Calculations on cobalt at a substitutional site in diamond cubic elemental silicon (charge -2, spin 3/2, about Td symmetry, nucleus: Si with 4 Si at 2.35 to 2.36 Å, 5.94 Å from the atom with the most spin, mean of 12 alike) with PBEsol on HSE06 geometries (remark: sensitive to the k-mesh; the isotropic part lacks core polarization) yield an isotropic ²⁹Si hyperfine coupling a of -12.6 MHz and an axial ²⁹Si hyperfine coupling b (A∥ = a + 2b) of -0.68 MHz.
With DD-PBE0 on HSE06 geometries, we obtain for B on C's site next to F on C's site in 4H-SiC in P63mc (4H polytype, charge +1, spin 1/2, on the quasi-cubic site of C and the quasi-cubic site of C, about C1 symmetry, nucleus: Si with 4 C at 1.87 to 1.89 Å, 2.91 Å from the atom with the most spin) (remark: this charge is never the stable one; the isotropic part lacks core polarization) an isotropic ²⁹Si hyperfine coupling a of -31.3 MHz and an axial ²⁹Si hyperfine coupling b (A∥ = a + 2b) of -1.81 MHz.